DFT results

r2SCAN run on Cu7 Pd2 Sn3 (P3m1) finished: density of states within about 0.4 eV of the Fermi level = 0.250 states/eV per atom
MACE-MPA-0 (machine-learned potential) run on Ba2 Pd1 S1 (R-3m) finished: energy of formation = -1.19 eV per atom